Computed values

Task: estimate the r2SCAN+rVV10 result for a pseudomorphic Ir monolayer on Cu(111) (remark: the added element's arrangement is assumed).
Answer: work function Φ 5.8 eV

Q: What does PBE0-D3(BJ)//ωB97X-D3(BJ) give for gaseous NbO(NH2) (name: amidooxoniobium) (remark: not checked against measurements)?
A: The vertical IP is 7.12 eV, the adiabatic ionization energy is 6.87 eV and the electron affinity at the fixed neutral geometry is 0.78 eV.

Task: estimate the HSE06 hybrid DFT result for incorporated water (one molecule, as H2O or two hydroxyls) in amorphous In-Ga-Zn-O with [In]:[Ga]:[Zn] = 4:1:1 (at a site beside a void where it rests at charge 0 as two hydroxyls, with O bonded to In at 2.29 Å, In at 2.30 Å, In at 2.36 Å, and O bonded to In at 2.16 Å, In at 2.26 Å, In at 2.29 Å) (remark: a learned potential made the glass; not checked against measurements, and a related check on crystals missed; one site in one model; includes a lasting rearrangement of the glass).
Answer: E_2OH − E_molecule -0.65 eV

Task: estimate the transition-state theory on PBEsol with r2SCAN+rVV10's prefactor result for a ruthenium adatom on iridium (100) (remark: the same calculation in r2SCAN+rVV10 missed its lab check on barriers; the prefactor is assumed, and may be tenfold off).
Answer: kex per path, adatom ↔ surface atom (T = 25 °C) 0.00051 s⁻¹, kex per path, adatom ↔ surface atom (T = 100 °C) 0.76 s⁻¹, kex per path, adatom ↔ surface atom (T = 250 °C) 3100 s⁻¹ and kex per path, adatom ↔ surface atom (T = 400 °C) 310000 s⁻¹

Q: What does ωB97X-D3(BJ) give for the bimolecular gas-phase exchange MoO2F2 + AlH(CH3)2 → MoH(O)2F + Al(CH3)2F?
A: The TS entropy at 298 K and 1 bar relative to separated reactants (singlet pathway, step 2 of 2) is -173.5 J/(mol K) and the zero-point energy contribution to the transition-state enthalpy relative to the separated reactants (singlet pathway, step 2 of 2) is 7.9 kJ/mol.

Q: What does scalar-relativistic MP2 give for the isolated neutral Cd–In diatomic system (lowest electronic state found, classical scattering, repulsive part of the potential, vs. center-of-mass energy) (remark: not checked against measurements; less sure, as one determinant describes the pair poorly)?
A: The momentum-transfer cross section at 300 eV is 3.55 Å².

Task: estimate the r2SCAN on HSE06 geometries result for C on O's site next to Mg on Si's site in α-quartz SiO2 (space group P3221) (charge 0, spin 1, about C1 symmetry, nucleus: C with 1 O at 1.35 Å and 1 Si at 1.84 Å, part of the defect and with the most spin) (remark: the ground state is unsure).
Answer: site spin magnetisation (Voronoi-cell integration) 1.567 electrons

Q: What does PBE0-D3(BJ)//ωB97X-D3(BJ) give for the gas-phase ion-pair process e⁻ + Mg(NH2)2 → Mg(NH2)⁺ + NH2⁻ + e⁻ (remark: not checked against measurements)?
A: The thermochemical threshold Eth(0 K) is 10.05 eV.

Q: What does r2SCAN meta-GGA give for an O atom (bonded to 3 In; 3.99 Å from the defect) at an O vacancy holding two H (charge +2; as one H on metal and a hydroxyl; the missing O was bonded to 3 In and 1 Zn; nearest metals In at 2.0 Å, In at 2.5 Å, In at 2.6 Å, Zn at 2.6 Å and In at 3.6 Å) in amorphous 5:1:3 indium-gallium-zinc oxide (remark: not checked against measurements; a learned potential made the glass; without the cell's charged background, about 0.2 eV higher per unit of positive charge; with the core hole its sign may differ)?
A: The O 1s XPS binding energy shift (initial-state approximation) referenced to the mean of all O sites in the defect-free film is -0.49 eV and the initial-state O 1s core-level binding energy shift relative to the same atom in the defect-free structure is 0.06 eV.

Task: estimate the DFT (PBEsol) result for polar orthorhombic (Pca21) HfO2 with Ba on 3.12% of the cation sites and compensating vacancies on 1.56% of the O sites ((111) film at -2% biaxial strain, one quasi-random Hf31BaO63 cell, uniform polarization reversal with oxygen crossing the cation planes, through Pbcm) (remark: the same calculation in r2SCAN+rVV10 missed its lab check; real films switch at far lower fields).
Answer: intrinsic coercive field for forward switching, from the steepest slope of the energy path 18.6 MV/cm and intrinsic coercive field from the maximum slope of the switching path, backward 21.9 MV/cm

Q: What does PBE0-D3(BJ)//ωB97X-D3(BJ) give for the gas-phase dissociative ionization e⁻ + CoF(OH) → Co(OH) + F⁺ + 2 e⁻ (remark: not checked against measurements)?
A: The thermochemical threshold Eth(0 K) is 22.70 eV.

Q: What does detailed balance with unit sticking on optB88-vdW//rev-vdW-DF2 give for MoCl3 adsorbed on Mo/Si-terminated tetragonal MoSi2(110) (remark: the same calculation in rev-vdW-DF2 missed its lab check on binding energies)?
A: The log₁₀ of the desorption rate coefficient in s⁻¹ at 200 °C is -31.3, the log₁₀ of the desorption rate coefficient in s⁻¹ at 300 °C is -22.8 and the log₁₀ of the desorption rate coefficient in s⁻¹ at 400 °C is -16.8.

Q: What does harmonic transition-state theory on RPBE//rev-vdW-DF2 give for the elementary step WO(C2H5)Cl3* + * → WO(C2H4)Cl3* + H* on W(110) (remark: a bond is so stretched that an adsorbate may be little more than its pieces)?
A: The common logarithm of the rate constant of the back reaction in s⁻¹ per site, at 300 °C and unit coverages is -0.4.

Task: estimate the CCSD(T)//ωB97X-D3(BJ) result for the unimolecular decomposition of WCl2Br2(g) to WClBr2(g) and Cl(g) (remark: not checked against measurements).
Answer: bond strength (BDE, 0 K) 3.78 eV

Q: What does HSE06 + transition-state theory with a kT/h prefactor give for an O vacancy near the Si(001)/SiO2 boundary (model no. 2) (5.0 Å into the amorphous SiO2 from interface 1, total charge +1, reaction: Si-H-Si → Si-Si + H on a nearby anion) (remark: one path at one site in one model; not checked against measurements)?
A: The log10 of the forward rate constant (s⁻¹) from the ZPE-corrected barrier at 125 °C is -17.0 and the log10 of the forward rate constant (s⁻¹) from the ZPE-corrected barrier at 400 °C is -4.5.

Q: What does r2SCAN+rVV10 give for tetragonal (P42/nmc) ZrO2 with Ca on 6.25% of the cation sites and compensating vacancies on 3.12% of the O sites (clamped to the polar phase's (111) plane at -2% biaxial strain, in its own lowest orientation, one quasi-random Zr30Ca2O62 cell) (remark: not checked against measurements; the tetragonal cell is distorted, and is tetragonal only on average)?
A: The calculated band gap (counting any defect levels) is 4.4 eV.

Q: What does B2GP-PLYP-D3(BJ)//ωB97X-D3(BJ) give for the gas-phase dissociative ionization e⁻ + SnMe3(OPh) → SnMe3 + OPh⁺ + 2 e⁻ (remark: not checked against measurements)?
A: The thermochemical threshold Eth(0 K) is 11.56 eV.

Task: estimate the TASK on r2SCAN geometries result for the P-4m2 phase of Si3Ge with arsenic substituted for 2.08% of its silicon atoms (7.5×10²⁰ dopants per cm³) (ordered alloy, periodic array of neutral dopants, site beside 2 Si and 2 Ge, at the undoped r2SCAN lattice, site symmetry mm2, no spin-orbit coupling) (remark: the same calculation in HSE06 missed its lab check; another form is close in energy, and other methods may prefer it).
Answer: cc component of the optical mass tensor for undoped host bands rigidly filled to the same electron density 0.404 mₑ and optical effective mass for E ⊥ c (pure host, rigid bands, equal electron count) 0.450 mₑ

Task: estimate the scalar-relativistic r2SCAN result for an isolated pair of neutral B and Cs atoms (lowest electronic state found, relative to the separate atoms) (remark: not checked against measurements).
Answer: energy relative to the separated atoms at R = 1.2 Å 30.17 eV, energy relative to the separated atoms at R = 1.3 Å 20.01 eV, energy relative to the separated atoms at R = 1.4 Å 13.26 eV, energy relative to the separated atoms at R = 1.5 Å 8.755 eV, energy relative to the separated atoms at R = 1.6 Å 5.717 eV and energy relative to the separated atoms at R = 1.8 Å 2.155 eV

Q: What does r2SCAN + Boltzmann transport with electron-phonon scattering give for CrB-type YSi (space group Cmcm) (axes c < a < b) (remark: this method missed its lab check on Hall coefficients for a constant mean free path; so anisotropic that a polycrystal's value can lie far from the mean)?
A: The weak-field ordinary Hall coefficient at 295 K with the magnetic field along the a axis is 1.12 ×10⁻¹⁰ m³/C, the low-field Hall coefficient R0 for H ∥ b at T = 295 K is 5.36 ×10⁻¹⁰ m³/C, the ordinary Hall resistivity per unit field ρH/B at 295 K for weak B along c (negative for electron-like conduction) is 6.74 ×10⁻¹⁰ m³/C, the direction-averaged ordinary low-field Hall coefficient RH at 295 K (negative for electrons) is 4.41 ×10⁻¹⁰ m³/C and the μ_Hall (295 K, e-ph scattering only, from direction-averaged quantities) is 19 cm²/(V s).

Task: estimate the r2SCAN with HSE06 band edges result for the P_Al defect in zinc-blende aluminium arsenide (dopant-favourable growth limit, (Δμ_P, Δμ_Al) = (-0.24, -1.25) eV with respect to the elements) (remark: not checked against measurements).
Answer: ΔEf(q = +2) with the Fermi energy at the VBM 0.16 eV, ΔEf(q = +1) with the Fermi energy at the VBM 0.92 eV, ΔEf(q = 0) with the Fermi energy at the VBM 2.15 eV, ΔEf(q = -1) with the Fermi energy at the VBM 4.11 eV, ΔEf(q = -2) with the Fermi energy at the VBM 6.58 eV and midgap formation energy 1.97 eV

Task: estimate the r2SCAN+rVV10 result for a N3≡Si• dangling bond near the Si3N4/GaN polar-face interfaces (5.1 Å into the amorphous Si3N4 from interface 2, the N face, (000-1), of GaN against Si3N4, total charge 0, reaction: Si• + H2 → Si-H + H) (remark: one path at one site in one model; not checked against measurements).
Answer: EIS − E(DB⁰) − E(H2, gas) 0.25 eV, TS energy referenced to the separated reactants, neutral dangling bond and gas-phase H2 0.64 eV, final-state energy relative to the isolated neutral dangling bond and gas-phase H2 0.52 eV and ΔE(∞), reactants and products each at infinite separation 0.61 eV

Q: What does spin-polarized r2SCAN+rVV10 on geometries relaxed without spin give for a shorted BaTiO3 FeCAP (P4mm phase, (001) orientation) with SrO-terminated SrRuO3(001) on both sides (17 cation layers, TiO2-terminated, -1% biaxial strain, cubic perovskite SrRuO3 strained to match the film, abrupt interfaces, single domain) (remark: the same calculation in r2SCAN+rVV10 missed its lab check; sensitive to spin; a band edge is near the Fermi level in r2SCAN+rVV10, so carriers may spill into the film; includes any change in the interface's bonding)?
A: The electron barrier change ΔΦn upon polarization switching (away from the electrode minus toward it) is 0.93 eV.

Task: estimate the r2SCAN meta-GGA result for wurtzite GaN co-doped with Ca (8.33% of cation sites) and Ge (8.33% of cation sites) (zero pressure, one Ga40Ca4Ge4N48 SQS, single-domain state) (remark: not checked against measurements).
Answer: e33 0.75 C/m2, e31 -0.38 C/m2, e15 -0.31 C/m2 and e31,f -0.60 C/m2

Q: What does RPBE//rev-vdW-DF2 give for N(CH3)2_ads + HCOOH_ads → HN(CH3)2_ads + HCOO_ads over Mo(111) (remark: not checked against measurements)?
A: The ΔEr (each adsorbed species calculated separately) is -0.82 eV.

Q: What does PBEsol with a finer k-mesh on r2SCAN+rVV10 geometries give for a shorted capacitor of wurtzite Al0.75Sc0.25N (0001) between C-ended TaC(111) electrodes (8 cation planes thick, ordered alloy with zigzag chains of the rarer cation, rock-salt TaC strained to fit the film, abrupt single-domain model) (remark: the same calculation in HSE06 missed its lab check)?
A: The conduction-band offset from the electrode Fermi level (P away from the interface) is 1.76 eV, the n-type Schottky barrier with polarisation pointing towards the interface is 2.45 eV, the hole Schottky barrier height with polarization pointing away from the interface is 1.93 eV and the hole barrier Φh at the interface with positive bound polarization charge is 1.24 eV.

Task: estimate the r2SCAN meta-GGA result for orthorhombic HfO2 (Pca21, No. 29) with 12.5% of its cations replaced by Al, one (001) cation plane being filled before the adjacent one is started, and 3.12% of its O sites left vacant to balance the charge (fully relaxed (zero stress), Hf28Al4O62 supercell, single ferroelectric domain, Voigt axes 1 ∥ long lattice vector and 3 ∥ P counted from fluorite) (remark: not checked against measurements).
Answer: elastic modulus C44 70 GPa, elastic modulus C55 33 GPa and elastic modulus C66 95 GPa

Q: What does r2SCAN meta-GGA give for Co4SnSb12 (space group Im-3, cubic) (r²SCAN geometry)?
A: The average Fermi velocity is 4.83 ×10⁵ m/s.

Task: estimate the r2SCAN+rVV10//rev-vdW-DF2 result for the dissociation of adsorbed SiH3N(CH3)2 into adsorbed SiH2N(CH3)2 and H on the Ni/Si-terminated NiSi(111) surface (remark: the same calculation in rev-vdW-DF2 missed its lab check; the saddle has no imaginary mode on a rigid slab; it probably has a faster way to split; the saddle is mainly another motion than the bond's breaking).
Answer: intrinsic activation energy of the surface step, from the adsorbed reactant 0.06 eV and transition-state energy relative to the gas-phase reactant -1.33 eV

Task: estimate the ωB97M-V//PBE0-D3(BJ) result for the gas-phase reaction BH3 → BH2 + H (remark: not checked against measurements).
Answer: heat of reaction, ΔH, at 298 K 444.8 kJ/mol

Task: estimate the HSE06 on r2SCAN geometries result for an O atom (bonded to 1 In and 2 Zn; 3.63 Å from the defect) at an O vacancy holding two H (charge +2; as one H on metal and a hydroxyl; the missing O was bonded to 1 In, 1 Ga and 1 Zn; nearest metals Ga at 1.8 Å, In at 2.1 Å, Zn at 2.6 Å, Ga at 3.1 Å and Zn at 3.8 Å) in InGaZnO4 (amorphous, low density, 4.75 g/cm³) (remark: such values missed their lab check; a learned potential made the glass).
Answer: ¹⁷O quadrupolar coupling constant C_Q 4.84 MHz

Q: What does r2SCAN+rVV10//rev-vdW-DF2 give for the reaction (Cp)* → CHCHCHCHCH* on Ni-terminated δ-Ni2Si(100) (axes b < a < c) (remark: not checked against measurements)?
A: The ΔEr (each adsorbed species calculated separately) is 0.86 eV.